First-principles data

R3c ZnSnO3(11-20) on Fd-3m Si(110) | r²SCAN+rVV10 with HSE06 band edges | barrier height for holes going from ZnSnO3 to Si -2.65 eV | barrier height for electrons going from Si to ZnSnO3 -0.616 eV